We ran r2SCAN+rVV10//rev-vdW-DF2 on the surface reaction CCHCHCHC(ads) → CHCHCHC(ads) + C(ads) on nitrogen-covered Ru(0001) (3.9 N atoms/nm²) (1.02 nm² cell) (remark: the same calculation in rev-vdW-DF2 missed its lab check on clean surfaces' barriers; the layer rearranges into a higher form than its reference, and a lower one may exist; the search may have missed a lower arrangement of the layer) and found that its activation barrier from the adsorbed reactant is 1.92 eV, its reverse activation barrier from the separately adsorbed products is 0.87 eV and its energy of the transition state less that on the clean surface, both relative to the gas is 1.31 eV. When the reaction CH2C* → CH2* + C* on Mo(321) is calculated with optB88-vdW//rev-vdW-DF2 (remark: the same calculation in rev-vdW-DF2 missed its lab check), the activation barrier from the adsorbed reactant is 1.10 eV.